DFT results

| formula | symmetry | functional | r²SCAN mean hole effective mass mh* [m₀] | electron effective mass for density of states calculations [m₀] | m*e along the lightest axis [m₀] | m*e along the heaviest axis [m₀] | interband spacing to the next-higher band at the electron band edge [eV] | hole DOS mass [m₀] |
|---|---|---|---|---|---|---|---|---|
| Ba2CdWO6 | R3 | a calculation of effective masses (r2SCAN on HSE06's structure, without spin-orbit coupling) | 6.13 | 1.71 | 0.88 | 11.98 | 1.03 | 17.19 |
| lead metagermanate | R-3 | r2SCAN meta-GGA | 1.22 | 3.12 | 0.78 | 1.52 | 1.05 | 1.29 |
| calcite-type GaBO3 | R-3c | a calculation of effective masses (r2SCAN on HSE06's structure, without spin-orbit coupling) | 2.38 | 0.66 | 0.46 | 1.47 | 2.31 | 10.46 |
| chalcopyrite silver aluminum selenide | - | a calculation of effective masses (r2SCAN on HSE06's structure, without spin-orbit coupling) | 1.34 | 0.17 | 0.17 | 0.18 | 1.15 | 1.89 |
| Sr4CaAu2O8 | I4/mmm | a calculation of effective masses (r2SCAN on HSE06's structure, without spin-orbit coupling) | 1.72 | 0.81 | 0.43 | 3.06 | 1.12 | 1.74 |